HSE06+D3 predicts that ordered BCl$_{1.5}$I$_{1.5}$ [#6] has a shortest Cl–neighbor distance in the first coordination shell of 1.726 Å and a distance from Cl to its farthest first-shell neighbor of 1.732 Å.

r2SCAN meta-GGA gives LuFCl2 [C2/c] a shortest Cl–neighbor distance in the first coordination shell of 2.740 Å and a distance from Cl to its farthest first-shell neighbor of 3.401 Å.